Calculated properties

Task: estimate the r2SCAN+rVV10 result for a neutral Si vacancy in SiPN3 (Cc) (Si-rich).
Answer: E_f 9.21 eV

Q: What does DFT-r2SCAN give for a neutral Sb vacancy in Ce3Pd6Sb5 (Pmmn) (Sb-rich)?
A: The E_f is 2.07 eV.

Q: What does r2SCAN0 give for a neutral vacant O site in Dy2MgTiO6 (No. 14) (O-rich limit)?
A: The E_f is 6.89 eV.

Task: estimate the r2SCAN+rVV10 result for a neutral Se vacancy in Cd2SeS (P3m1) (Se-rich).
Answer: E_f 2.73 eV